gas-phase NH2⁺ formation via e⁻ + WCl5(NH2) → WCl5 + NH2⁺ + 2e⁻ | PBE0-D3(BJ)//ωB97X-D3(BJ) (remark: not checked against measurements) | thermodynamic threshold energy at 0 K 13.35 eV
the gas-phase reaction AlMe2(StBu) → AlMe2(SH) + Me2C=CH2 | ωB97M(2)//PBE0-D3(BJ) (remark: not checked against measurements) | Δ‡H at 298 K (one step) 241.7 kJ/mol
oxygen vacancy with incorporated fluorine near the interface between amorphous HfO2 and the amorphous InGa3Zn2O8 beneath it, within non-crystalline HfO2, 1.0 Å from interface no. 1 | HISS (remark: one site in one model; includes a wider rearrangement of the stack; a lower structure may be missing; not checked against measurements) | defect passivation energy, F2 molecule reference, mid-gap Fermi level of amorphous InGa3Zn2O8 (negative = energy released) -2.33 eV | passivation reaction energy with HF as source and 1/2 H2 as by-product, EF at mid-gap of amorphous InGa3Zn2O8 (negative if exothermic) 0.71 eV
XeF2 adsorbed on Si(100)-(2×1), with one H on each dimer atom, coverage 0.85 per nm², reacted: split into Xe (unbound) and 2 × F (on Si), 2 Xe-F bonds opened | RPBE-D3//r2SCAN+rVV10 (remark: not checked against measurements; other products may be lower) | energy change on reactive adsorption of the gas-phase molecule (negative if exothermic) -6.08 eV
gaseous InH3(SMe2), name: (dimethyl sulfide)trihydridoindium | ωB97X-D3(BJ) | length of the shortest bond between central In and ligand H 1.731 Å | longest In(center)–H(ligand) distance 1.742 Å | distance between the indium and sulfur atoms 2.669 Å | smallest H–In–H bond angle 118 deg | ∠(H–In–H)_max 120 deg | H-In-S bond angle (min.) 92 deg
rutile TiO2 with 2 Al for Ti and 2 F for O in 8 formula units, lowest arrangement found, stress-free, space group Cm, the ideal rutile cell's axes a ≤ b, single domain at 0 K and fixed strain | r2SCAN+rVV10 with PBEsol's Born charges and ε∞ (remark: this method missed its lab check; undoped rutile TiO2 comes out much too soft) | orientationally averaged static dielectric constant 49.6 | static relative permittivity along the a axis 41.6 | static relative permittivity along the b axis 41.6 | static permittivity εc 65.6
loss of F⁻ on electron attachment to an isolated CF3CH=CHF molecule to leave neutral CF3CHCH, parent molecule: (E)-1,3,3,3-tetrafluoropropene | PBE0-D3(BJ)//ωB97X-D3(BJ) (remark: not checked against measurements) | thermodynamic threshold energy at 0 K 2.05 eV
amorphous InGaZnO4, O atom (bonded to 2 In and 2 Ga; 2.45 Å from the defect) at interstitial H (charge -1; as H on metal; nearest metals In at 1.8 Å, In at 1.8 Å, Ga at 2.7 Å, Ga at 3.1 Å and In at 3.2 Å) | r2SCAN (remark: not checked against measurements; a learned potential made the glass; usually not the lowest form at this charge; without the cell's charged background, about 0.2 eV higher per unit of positive charge; with the core hole its sign may differ) | O 1s binding energy shift in the initial-state approximation, relative to the O mean in the pristine film -0.07 eV | initial-state O 1s core-level binding energy shift relative to the same atom in the defect-free structure -0.26 eV
α-quartz SiO2, Ga-for-Si substitution next to an interstitial H atom (Ga_Si–H_i), spin state with total moment 1 μB for defect charge -1 and 0 μB for defect charge -2, metastable form of the defect at charge -1 | HSE06 (remark: one charge is never the lowest (negative U); the pair isn't bound at some charges) | mass-weighted atomic displacement between the relaxed -1 and -2 charge states 4.30 amu^½ Å | maximum atomic displacement between charge states -1 and -2 0.69 Å
TiN/o-Hf0.5Zr0.5O2/TiN stack in short circuit ((001)-oriented Pca2_1 film, Ti-terminated (111) electrodes), 8 cation planes thick, ordered alloy, rock-salt TiN strained to fit the film, abrupt single-domain model, polarization counted from cubic fluorite, with Ti in place of all the outermost cations at its top interface, polarized toward the top interface | LDA on r2SCAN+rVV10 geometries (remark: the same calculation in HSE06 missed its lab check; sensitive to spin; the film became distorted at an interface) | φBn at the interface where P points from the electrode into the film 0.73 eV | Φn (P pointing toward the interface) 0.58 eV | depth of the valence-band maximum below the electrode Fermi level (P away from the interface) 3.26 eV | φBp at the interface where P points from the film into the electrode 3.41 eV
2H-WSe2, Fe-for-W substitution (FeW) | r2SCAN+rVV10 with HSE06 band edges (remark: such peaks were too low in GaN; this method missed its lab check on levels) | vertical emission energy for radiative hole capture by the -1 state 0.76 eV
TiAl (space group P4/mmm, #123), nitrogen trapped by the titanium vacancy, N coordinated by 2 Al and 3 Ti | r2SCAN+rVV10 on rescaled r2SCAN geometries (remark: not checked against measurements; run without spin, though r2SCAN would give the crystal moments; a site further from the vacancy may bind it more) | binding energy of interstitial nitrogen to the vacancy excluding ZPE (positive for attraction) 0.03 eV | vacancy trap binding energy for the nitrogen interstitial (attraction positive, r2SCAN ZPVE included) 0.04 eV
TiN(111), with a full layer of O in the places of the next N, and H on one O in three, reaction O-H* + Ta(NMe2)5 → O-Ta(NMe2)4* + HNMe2 (Ta(NMe2)5 = pentakis(dimethylamido)tantalum), 0.93 nm² cell | optB88-vdW//r2SCAN+rVV10 (remark: not checked against measurements; crowded by its periodic images) | ΔE, separated reactants → separated products -1.12 eV
reaction Al(EtCp)(CH3)* → Al(EtCp)* + CH3* on Al/Ni-terminated NiAl(110) | rev-vdW-DF2 (remark: this method missed its lab check) | ETS − EIS, with the adsorbed reactant as initial state 0.30 eV
ZnO (space group P63mc, #186), IDB* inversion domain boundary on (10-10), ε∥ = +2% (biaxial, in-plane, tension positive) | PBEsol on r2SCAN geometries (remark: not checked against measurements) | planar fault energy 121 mJ/m²
PO* → O* + P* on the Si-terminated IrSi(011) surface (b < a < c setting) | optB88-vdW//rev-vdW-DF2 (remark: not checked against measurements) | reaction energy with each species adsorbed separately 1.38 eV
tetragonal (P42/nmc) Hf0.5Zr0.5O2 doped with Mo on 12.5% of the cation sites and charge-compensating vacancies on 6.25% of the cation sites, fully relaxed, single Zr14Hf12Mo4O64 SQS | r2SCAN (remark: not checked against measurements; the tetragonal cell is distorted, and is tetragonal only on average) | shortest cell edge in the pseudocubic setting 5.078 Å | intermediate edge length of the pseudocubic cell 5.085 Å | maximum pseudocubic lattice parameter 5.283 Å
cyclo[CCCH2CH2CCHCH2CH]* → cyclo[CCCH2CHCCHCH2CH]* + H* on Ir(111) | harmonic transition-state theory on r2SCAN+rVV10//rev-vdW-DF2 (remark: the same calculation in rev-vdW-DF2 missed its lab check on barriers) | log10 k_fwd (s⁻¹) at 200 °C 6.8 | log10 k_fwd (s⁻¹) at 300 °C 7.9 | log10 k_fwd (s⁻¹) at 400 °C 8.7 | log10 of the reverse rate coefficient in s⁻¹ per surface site at 300 °C, for unit coverages of the reacting species 7.0
corundum (Al2O3), Cd-for-Al substitution (CdAl), 1E20 defects/cc, defect charge -1, free-carrier scattering off | HSE06 (partly with r2SCAN force constants) + T-matrix and Boltzmann transport (remark: the same calculation in r2SCAN missed its lab check on dopants that give free carriers) | mean rate of pure mass-difference scattering of phonons by defects at 2 THz 0.99 ns⁻¹ | mean rate of pure mass-difference scattering of phonons by defects at 3 THz 8.5 ns⁻¹ | mean rate of pure mass-difference scattering of phonons by defects at 4 THz 73 ns⁻¹ | mean rate of pure mass-difference scattering of phonons by defects at 6 THz 160 ns⁻¹ | mean rate of pure mass-difference scattering of phonons by defects at 8 THz 77 ns⁻¹ | mean rate of pure mass-difference scattering of phonons by defects at 12 THz 41 ns⁻¹
monoclinic HfO2 (space group P21/c, #14), Os-for-Hf substitution (OsHf), net magnetization 2 μB (q = 0), 1 μB (q = -1) | HISS (remark: such values missed their lab check) | vertical luminescence energy for conduction-band electron capture, initial defect charge 0 1.57 eV | vertical optical transition energy for electron ionization at q = -1 3.42 eV
wurtzite GaN (space group P63mc, #186), Ga-on-N antisite defect (GaN), net magnetization 2 μB (q = 0), 1 μB (q = -1) | r2SCAN + one-dimensional multiphonon theory with HSE06 coupling (remark: from an extrapolated curve; other routes probably dominate; such values missed their lab check badly, and real capture can be far faster) | direct NMP hole capture cross section, 300 K, charge state -1 1.3e-23 cm²
4H-SiC (space group P63mc), Cl on C's site next to a vacancy of Si, 4H polytype, charge +2, spin 3/2, on the hexagonal site of Si and the quasi-cubic site of C, about Cs symmetry, nucleus: Si with 4 C at 1.85 to 1.90 Å, 1.85 Å from the atom with the most spin, mean of 2 alike | HSE06 (remark: a state with opposed spins is lower; the ground state is unsure; the isotropic part lacks core polarization) | A_iso(²⁹Si) 11.1 MHz | anisotropic ²⁹Si hyperfine constant b (A∥ = a + 2b) -0.13 MHz
(100) surface of copper carrying 1.0 I per nm² on the terrace, etch step *CuI + *I → CuI2(g) (the Cu is an adatom, and takes I from the terrace), 1.01 nm² surface cell | RPBE//r2SCAN+rVV10 (remark: not checked against measurements; the open-shell product is less sure) | ΔE_rxn (to separated products) 2.39 eV | energy to desorb the gaseous product 2.30 eV
rock-salt AlN doped with 25 at.% Yb (cation basis), fully relaxed, single Al36Yb12N48 SQS | HSE06 on r2SCAN+rVV10 geometries (remark: this method missed its lab check; 4f levels left out) | theoretical VBM–CBM gap (counting any defect levels) 3.08 eV
polar orthorhombic (Pca21) ZrO2 with Ge on 6.25% of the cation sites, clamped to the polar phase's (001) plane at +2% biaxial strain, in its own lowest orientation, one quasi-random Zr30Ge2O64 cell | r2SCAN+rVV10 (remark: not checked against measurements) | shortest cell edge in the pseudocubic setting 4.986 Å | intermediate edge length of the pseudocubic cell 5.143 Å | maximum pseudocubic lattice parameter 5.402 Å
gas-phase formation of SiH2IN(CH3)2 and AlHI2 from SiH3N(CH3)2 and AlI3 via ligand exchange | PW6B95-D3(BJ)//ωB97X-D3(BJ) (remark: not checked against measurements; the saddle lies below the separated products) | 298 K activation enthalpy for the singlet channel measured from the separated-reactant asymptote 15.4 kJ/mol
gaseous RuO2F2⁻, doublet, anion of: difluorodioxoruthenium | ωB97X-D3(BJ) | net atomic charge of ruthenium in the Hirshfeld scheme 0.65 e | Hirshfeld partial charge on each oxygen atom -0.45 e | Hirshfeld partial charge on each fluorine atom -0.38 e | spin population (Hirshfeld) of the ruthenium atom 0.49 | unpaired spin population on each oxygen from Hirshfeld analysis 0.25 | unpaired spin population on each fluorine from Hirshfeld analysis 0.00
SiBr4 on (131)-oriented C54 TiSi2 with a mixed Si/Ti terminating layer (crystal axes chosen so that a < b < c) | optB88-vdW//rev-vdW-DF2 (remark: the same calculation in rev-vdW-DF2 missed its lab check; a pose with a barely broken bond is lower; some starts fell apart, so it may be short-lived) | adsorption energy, with more negative values meaning stronger binding -1.05 eV | formation energy referenced to gas-phase HBr, SiH4 and H2 -4.14 eV
cleavage of hydrogen from surface-bound CH3CH2CH2N(CH3)CH3, with CH3CHCH2N(CH3)CH3 and H both staying adsorbed, on θ-CuAl2(001) terminated by aluminum | RPBE//rev-vdW-DF2 | ETS − EIS, with the adsorbed reactant as initial state 1.50 eV | saddle-point energy with respect to the gaseous reactant 1.43 eV
the gas-phase ligand exchange WF6 + AlI3 → WF5I + AlFI2 | r2SCAN-D4//ωB97X-D3(BJ) (remark: not checked against measurements) | ΔH of reaction at 298 K 22.7 kJ/mol
the reaction Ru(OH)* → RuO* + H* on Al-terminated RuAl(100) | optB88-vdW//rev-vdW-DF2 (remark: this method puts whole depositions too far uphill) | reaction energy with each species adsorbed separately -0.09 eV
Gd-substituted wurtzite Al0.67Sc0.33N (16.7% cation-site substitution), fully relaxed, single Al24Sc16Gd8N48 SQS | r2SCAN (remark: not checked against measurements) | unit-cell dimension a 3.405 Å | cell length c 5.084 Å